Calculations on a surface Al atom (bonded to 4 O, and to O of the adsorbate; 1.8 Å below the adsorbate-free surface's top heavy atom) beside intact adsorbed BuPO3H2 on amorphous Al2O3 with 7.2 OH per nm² (coverage 0.45 per nm²) with r2SCAN on r2SCAN+rVV10 geometries (remark: one small patch, and a learned potential made the glass; the surface is metastable, as it has a lower form) yield a Bader charge of Al (ground state) of 2.53 e and a Bader charge of Al (with the core hole, counting its charge) of 2.98 e.